Si, interstitial iridium, charge 0, spin 1/2, about Cs symmetry, nucleus: Si with 4 Si at 2.33 to 2.52 Å and 1 Ir at 2.44 Å, 3.96 Å from the atom with the most spin, mean of 2 alike by r2SCAN on HSE06 geometries (remark: the isotropic part lacks core polarization) => ²⁹Si isotropic hyperfine coupling constant 3.61 MHz, ²⁹Si anisotropic HFCC A_aniso (A∥ = A_iso + 2A_aniso) -2.64 MHz
4H-SiC, carbon vacancy complexed with silicon-site arsenic, 4H polytype, charge +2, spin 1/2, on the hexagonal site of C and the hexagonal site of Si, about C3v symmetry, nucleus: Si with 4 C at 1.88 to 1.91 Å, 6.16 Å from the atom with the most spin, mean of 3 alike by DD-PBE0 on HSE06 geometries (remark: the isotropic part lacks core polarization) => ²⁹Si isotropic hyperfine coupling constant -10.0 MHz, ²⁹Si anisotropic HFCC A_aniso (A∥ = A_iso + 2A_aniso) -0.96 MHz
beta-Si3N4 (space group P63/m), interstitial carbon, charge -1, spin 1/2, about Cs symmetry, nucleus: Si with 3 N at 1.72 to 1.74 Å and 1 C at 1.85 Å, 2.52 Å from the atom with the most spin, mean of 2 alike by DD-PBE0 on HSE06 geometries (remark: the isotropic part lacks core polarization) => ²⁹Si isotropic hyperfine coupling constant -98.4 MHz, ²⁹Si anisotropic HFCC A_aniso (A∥ = A_iso + 2A_aniso) -4.99 MHz